{"compound": "clean Ru(0001) surface", "system": "reaction Ru(C6H6)(chd) → Ru(chd)* + C6H6* (Ru(C6H6)(chd) = (benzene)(1,3-cyclohexadiene)ruthenium) at a full inhibitor layer of butanethiol (bound by BuSH → C4H9S* + ½ H2; 5.7 per nm²), less one molecule per cell,, in-plane cell area 1.57 nm², pressure of the gas 10 Pa", "method": "transition-state theory on rev-vdW-DF2//r2SCAN+rVV10", "remark": "not checked against measurements; a structure isn't fully relaxed; an upper limit; from a constrained structure, not a true saddle; the final products' energy is unknown; the true top may be higher; with estimated vibrations", "lg(r_net / s⁻¹) per site, competing pathways excluded, T = 150 °C": -21.0, "lg(r_net / s⁻¹) per site, competing pathways excluded, T = 250 °C": -17.4, "lg(r_net / s⁻¹) per site, competing pathways excluded, T = 350 °C": -14.9}
{"compound": "bare W(110)", "system": "reaction [C2H5O]* + HfI4 → I* + [C2H5O]HfI3 at a full inhibitor layer of ethanol (bound by EtOH → C2H5O* + ½ H2; 6.7 per nm²), less one molecule per cell,, 1.48 nm² cell, gas at 10 Pa", "method": "transition-state theory on r2SCAN+rVV10", "remark": "not checked against measurements; a lower path may exist; from a constrained structure, not a true saddle; the reference layer relaxed to a lower form; the separated products may be too high; the top may be a constrained point on the way into the layer; with estimated vibrations", "lg(r_net / s⁻¹) per site, competing pathways excluded, T = 150 °C": -15.2, "lg(r_net / s⁻¹) per site, competing pathways excluded, T = 250 °C": -12.5, "lg(r_net / s⁻¹) per site, competing pathways excluded, T = 350 °C": -10.7}
{"compound": "non-crystalline Si3N4 with 4.3 surface NH2 and 4.3 surface NH per square nanometer", "system": "reaction N-H* + MoCl5 → N-MoCl4* + HCl at a full inhibitor layer of benzoic acid (bound by PhCOOH + NH2* → C7H5O2* + NH3; 4.3 per nm²), in-plane cell area 1.16 nm², pressure of the gas 10 Pa", "method": "transition-state theory on optB88-vdW//r2SCAN+rVV10", "remark": "not checked against measurements; a higher saddle may lie on the way; an unconfirmed saddle; its edge-sharing tetrahedra may be unusually reactive; one patch of a glass that a learned potential made; the by-product is still bonded; the slab has a lower form; with estimated vibrations", "lg(r_net / s⁻¹) per site, competing pathways excluded, T = 250 °C": -20.0, "lg(r_net / s⁻¹) per site, competing pathways excluded, T = 400 °C": -16.0, "lg(r_net / s⁻¹) per site, competing pathways excluded, T = 550 °C": -13.4}
{"compound": "amorphous HfO2 with 6.7 OH per nm²", "system": "reaction O-H* + RuO4 → O-RuO3(OH)*, 1.19 nm² cell, gas at 10 Pa", "method": "transition-state theory on optB88-vdW//r2SCAN+rVV10", "remark": "r2SCAN+rVV10 missed its lab check on sticking probabilities; a structure isn't fully relaxed; one patch of a glass that a learned potential made; the product can fall back, so it assumes a further step that takes 1 s", "lg(r_net / s⁻¹) per site, competing pathways excluded, T = 150 °C": -15.4, "lg(r_net / s⁻¹) per site, competing pathways excluded, T = 250 °C": -15.1, "lg(r_net / s⁻¹) per site, competing pathways excluded, T = 350 °C": -14.9, "lg(r_net / s⁻¹) per site, competing pathways excluded, T = 450 °C": -14.7}
{"compound": "amorphous InGaZnO4 with 6.9×10¹⁴ OH/cm²", "system": "reaction [C6H6N]* + MoO2Cl2 → Cl* + [C6H6N]MoO2Cl at a full inhibitor layer of aniline (bound by aniline + OH* → C6H6N* + H2O; 4.3 per nm²), in-plane cell area 1.16 nm², pressure of the gas 10 Pa", "method": "transition-state theory on r2SCAN+rVV10", "remark": "not checked against measurements; from a constrained structure, not a true saddle; one patch of a glass that a learned potential made; the slab has a lower form; with estimated vibrations", "lg(r_net / s⁻¹) per site, competing pathways excluded, T = 250 °C": -1.8, "lg(r_net / s⁻¹) per site, competing pathways excluded, T = 400 °C": -1.4, "lg(r_net / s⁻¹) per site, competing pathways excluded, T = 550 °C": -1.1}
{"compound": "amorphous SiO2 with 4.1×10¹⁴ OH/cm²", "system": "reaction O-H* + Ru(PhEt)(Et-chd) → O-Ru(PhEt)(Et-chd·H)* (Ru(PhEt)(Et-chd) = (1-ethyl-1,4-cyclohexadiene)(ethylbenzene)ruthenium) at a full inhibitor layer of trimethoxy(propyl)silane (bound by Si(nPr)(OMe)3 + H* → SiC5H13O2* + CH4O; 2.8 per nm²), less one molecule per cell,, in-plane cell area 1.45 nm², pressure of the gas 10 Pa", "method": "transition-state theory on rev-vdW-DF2//r2SCAN+rVV10", "remark": "not checked against measurements; from a constrained structure, not a true saddle; one patch of a glass that a learned potential made; the product can fall back, so it assumes a further step that takes 1 s; the slab has a lower form; with estimated vibrations", "lg(r_net / s⁻¹) per site, competing pathways excluded, T = 150 °C": -20.8, "lg(r_net / s⁻¹) per site, competing pathways excluded, T = 250 °C": -19.7, "lg(r_net / s⁻¹) per site, competing pathways excluded, T = 350 °C": -19.2}
{"compound": "clean Cu(111) surface", "system": "reaction CH3S* + H2O → MeSH + OH* at a full inhibitor layer of methanethiol (bound by MeSH → CH3S* + ½ H2; 6.1 per nm²), in-plane cell area 1.48 nm², pressure of the gas 10 Pa", "method": "transition-state theory on r2SCAN+rVV10", "remark": "this method missed its lab check on layers' densities and losses; a higher saddle may lie on the way; a lower path may exist", "lg(r_net / s⁻¹) per site, competing pathways excluded, T = 150 °C": -6.4, "lg(r_net / s⁻¹) per site, competing pathways excluded, T = 250 °C": -5.0, "lg(r_net / s⁻¹) per site, competing pathways excluded, T = 350 °C": -4.1, "lg(r_net / s⁻¹) per site, competing pathways excluded, T = 450 °C": -3.5}
{"compound": "amorphous Ta2O5 with 4.7×10¹⁴ OH/cm²", "system": "reaction O-[C5H13O2Si]* + MoO2Cl2 → O-MoOCl2(O[C5H13O2Si])* at a full inhibitor layer of trimethoxy(propyl)silane (bound by Si(nPr)(OMe)3 + H* → SiC5H13O2* + CH4O; 1.6 per nm²), in-plane cell area 1.27 nm², pressure of the gas 10 Pa", "method": "transition-state theory on rev-vdW-DF2//r2SCAN+rVV10", "remark": "not checked against measurements; one patch of a glass that a learned potential made; the product can fall back, so it assumes a further step that takes 1 s; the slab has a lower form; with estimated vibrations", "lg(r_net / s⁻¹) per site, competing pathways excluded, T = 250 °C": -8.7, "lg(r_net / s⁻¹) per site, competing pathways excluded, T = 400 °C": -9.9, "lg(r_net / s⁻¹) per site, competing pathways excluded, T = 550 °C": -10.6}